Computed values

We ran r2SCAN on Tc<sub>2</sub>MnSn (Fm-3m) and found that its magnetic moment is 0.32 μB/atom.